DFT results

When Ca,O-codoped wurtzite Al0.67Sc0.33N with 8.33% of the cation sites occupied by Ca and 8.33% of the anion sites by O (σ = 0, monodomain, single SQS configuration, Al28Sc16Ca4N44O4) is calculated with DFT (r2SCAN) (remark: not checked against measurements), the piezoelectric modulus e33 is 2.31 C m⁻², the piezoelectric modulus e31 is -0.69 C m⁻², the piezoelectric modulus e15 is -0.30 C m⁻² and the clamped-film piezoelectric coefficient e31,f is -2.14 C m⁻². When w-Al0.83Sc0.17N:Lu with Lu at 2.08% of cation sites (σ = 0, monodomain, single SQS configuration, Al39Sc8LuN48) is calculated with hybrid DFT (HSE06) (remark: not checked against measurements), the piezoelectric modulus e33 is 1.97 C m⁻², the piezoelectric modulus e31 is -0.67 C m⁻², the piezoelectric modulus e15 is -0.30 C m⁻² and the clamped-film piezoelectric coefficient e31,f is -1.57 C m⁻². We ran DFT (LDA) on wurtzite ZnO with Sr on 4.17% of the cation sites (stress-free, one quasi-random Zn46Sr2O48 cell, single domain) (remark: not checked against measurements) and found that its piezoelectric modulus e33 is 1.35 C m⁻², its piezoelectric modulus e31 is -0.66 C m⁻², its piezoelectric modulus e15 is -0.53 C m⁻² and its clamped-film piezoelectric coefficient e31,f is -1.40 C m⁻². When polar orthorhombic (Pca21) Hf0.5Zr0.5O2 with Al on 6.25% of the cation sites and compensating vacancies on 1.56% of the O sites ((111) film at 0% biaxial strain, one quasi-random Hf15Zr15Al2O63 cell, single domain, axis 1 the long one and 3 along the polarization as counted from fluorite) is calculated with DFT (PBEsol) (remark: not checked against measurements), the piezoelectric modulus e33 is -1.47 C m⁻², the piezoelectric modulus e31 is -1.71 C m⁻², the piezoelectric modulus e32 is -1.70 C m⁻², the piezoelectric modulus e15 is -0.34 C m⁻² and the piezoelectric modulus e24 is 0.96 C m⁻².